Within r²SCAN+U, SrMn₂P₂O₈ (R3̄, no. 148) is found to have a magnitude of CQ(Mn) of 3.36 MHz, a frequency of the uppermost Mn NQR line of 1.01 MHz, a main component Vzz of the EFG tensor at P of -3.30 ×10²¹ V/m² and an EFG asymmetry parameter η at the P site of 0.00.
Within r²SCAN+rVV10, ZnCuCsTe₂ (Cmme, no. 67) is found to have a magnitude of CQ(Cu) of 47.8 MHz, a frequency of the uppermost Cu NQR line of 24.1 MHz, a main component Vzz of the EFG tensor at Zn of -0.73 ×10²¹ V/m², an EFG asymmetry parameter η at the Zn site of 0.64, a magnitude of CQ(Zn) of 2.15 MHz and a frequency of the uppermost Zn NQR line of 0.603 MHz.
Within r²SCAN, ReBa₂CsO₆ (R3̄, no. 148) is found to have a magnitude of CQ(Ba) of 53.0 MHz, a frequency of the uppermost Ba NQR line of 26.5 MHz, a main component Vzz of the EFG tensor at Re of -3.38 ×10²¹ V/m², an EFG asymmetry parameter η at the Re site of 0.00, a magnitude of CQ(Re) of 158 MHz and a frequency of the uppermost Re NQR line of 47.5 MHz.
Within r²SCAN+U, Ti₄Cr₂Ba₂O₁₃ (C2/m, no. 12) is found to have a magnitude of CQ(Cr) of 3.02 MHz and a frequency of the uppermost Cr NQR line of 1.60 MHz.
KCsCN₂ (Cm, no. 8) was studied in r²SCAN, where its magnitude of CQ(K) equals 1.14 MHz, its frequency of the uppermost K NQR line equals 0.634 MHz, its main component Vzz of the EFG tensor at C equals -3.82 ×10²¹ V/m² and its EFG asymmetry parameter η at the C site equals 0.02.
Zr4IrCu (I422) was studied in r²SCAN, where its magnitude of CQ(Cu) equals 8.10 MHz and its frequency of the uppermost Cu NQR line equals 4.05 MHz.
InCu₂KCl₆ (R3̄, no. 148) was studied in r²SCAN+rVV10, where its magnitude of CQ(Cu) equals 55.1 MHz, its frequency of the uppermost Cu NQR line equals 27.5 MHz, its main component Vzz of the EFG tensor at In equals 0.116 ×10²¹ V/m², its EFG asymmetry parameter η at the In site equals 0.00, its magnitude of CQ(In) equals 2.16 MHz and its frequency of the uppermost In NQR line equals 0.360 MHz.
Within r²SCAN+U, ZnCuSi₂O₆ (C2/c, no. 15) is found to have a magnitude of CQ(Zn) of 31.2 MHz, a frequency of the uppermost Zn NQR line of 9.19 MHz, a main component Vzz of the EFG tensor at Si of -2.28 ×10²¹ V/m² and an EFG asymmetry parameter η at the Si site of 0.26.
CsCuPaSe3 (Cmcm) was studied in r²SCAN+rVV10, where its magnitude of CQ(Cu) equals 1.73 MHz and its frequency of the uppermost Cu NQR line equals 0.911 MHz.
Mn2Fe2IrPtAl2 (P-4m2) was studied in r²SCAN, where its magnitude of CQ(Al) equals 2.02 MHz and its frequency of the uppermost Al NQR line equals 0.568 MHz.
Within r²SCAN, TiRb₂HF₇ (P2₁/m, no. 11) is found to have a magnitude of CQ(H) of 0.212 MHz and a frequency of the uppermost H NQR line of 0.159 MHz.
Within r²SCAN, Zn₄ScBa (P6/mmm, no. 191) is found to have a magnitude of CQ(Sc) of 6.38 MHz, a frequency of the uppermost Sc NQR line of 1.37 MHz, a main component Vzz of the EFG tensor at Zn of 5.65 ×10²¹ V/m², an EFG asymmetry parameter η at the Zn site of 0.00, a magnitude of CQ(Zn) of 16.7 MHz and a frequency of the uppermost Zn NQR line of 5.00 MHz.
BiK₃S₃ (P2₁3, no. 198) was studied in r²SCAN+rVV10, where its magnitude of CQ(S) equals 22.5 MHz and its frequency of the uppermost S NQR line equals 11.3 MHz.
Within r²SCAN, TiZn2Ga (P4/mmm) is found to have a magnitude of CQ(Zn) of 13.2 MHz, a frequency of the uppermost Zn NQR line of 3.92 MHz, a main component Vzz of the EFG tensor at Ga of 8.51 ×10²¹ V/m², an EFG asymmetry parameter η at the Ga site of 0.00, a magnitude of CQ(Ga) of 35.2 MHz and a frequency of the uppermost Ga NQR line of 17.6 MHz.
Fe₈Ni₃Ba₂Sb₂O₂₂ (C2/m, no. 12) was studied in r²SCAN+U, where its magnitude of CQ(Sb) equals 42.1 MHz and its frequency of the uppermost Sb NQR line equals 12.1 MHz.
SnV₂Nb (P4/mmm, no. 123) was studied in r²SCAN, where its magnitude of CQ(V) equals 6.53 MHz, its frequency of the uppermost V NQR line equals 1.36 MHz, its main component Vzz of the EFG tensor at Sn equals 7.22 ×10²¹ V/m² and its EFG asymmetry parameter η at the Sn site equals 0.00.
Within r²SCAN, GaSr₄ON₃ (Pbca, no. 61) is found to have a magnitude of CQ(O) of 1.30 MHz and a frequency of the uppermost O NQR line of 0.390 MHz.
Pt₆Ca₂As (C2/m, no. 12) was studied in r²SCAN, where its magnitude of CQ(As) equals 41.8 MHz and its frequency of the uppermost As NQR line equals 21.2 MHz.
Nb2VRu3 (P4/mmm) was studied in r²SCAN, where its magnitude of CQ(V) equals 1.33 MHz and its frequency of the uppermost V NQR line equals 0.286 MHz.
Co₂HfSiC (Cmcm, no. 63) was studied in r²SCAN, where its magnitude of CQ(Co) equals 33.6 MHz, its frequency of the uppermost Co NQR line equals 7.21 MHz, its main component Vzz of the EFG tensor at Si equals 2.74 ×10²¹ V/m², its EFG asymmetry parameter η at the Si site equals 0.17, its main component Vzz of the EFG tensor at C equals -1.57 ×10²¹ V/m² and its EFG asymmetry parameter η at the C site equals 0.97.
Within r²SCAN, Mo₂AlKO₈ (P3̄m1, no. 164) is found to have a magnitude of CQ(Al) of 0.419 MHz, a frequency of the uppermost Al NQR line of 0.126 MHz, a main component Vzz of the EFG tensor at Mo of 2.41 ×10²¹ V/m², an EFG asymmetry parameter η at the Mo site of 0.00, a magnitude of CQ(Mo) of 1.28 MHz and a frequency of the uppermost Mo NQR line of 0.385 MHz.
Within r²SCAN, Rb2IrNb3O12 (R-3m) is found to have a magnitude of CQ(Nb) of 70.8 MHz and a frequency of the uppermost Nb NQR line of 11.8 MHz.
Within r²SCAN+rVV10, TaHS (P3̄m1, no. 164) is found to have a magnitude of CQ(H) of 0.059 MHz, a frequency of the uppermost H NQR line of 0.044 MHz, a main component Vzz of the EFG tensor at S of -2.75 ×10²¹ V/m², an EFG asymmetry parameter η at the S site of 0.00, a magnitude of CQ(S) of 4.62 MHz and a frequency of the uppermost S NQR line of 2.31 MHz.
TiSc₂MnO₆ (P2₁/c, no. 14) was studied in r²SCAN+U, where its magnitude of CQ(Sc) equals 27.1 MHz, its frequency of the uppermost Sc NQR line equals 5.26 MHz, its main component Vzz of the EFG tensor at Ti equals -3.57 ×10²¹ V/m², its EFG asymmetry parameter η at the Ti site equals 0.59, its magnitude of CQ(Ti) equals 21.3 MHz and its frequency of the uppermost Ti NQR line equals 4.40 MHz.